CeMg2Si2 [P4/mmm]; DFT (r2SCAN); largest site-resolved magnetic moment: 0.99 Bohr magnetons; μ0M: 0.00 T; modulus of the electron spin polarization P(EF): 0.0 %; magnetic energy difference ΔE = E_other − EFM (lowest-energy other order): -39 meV per magnetic atom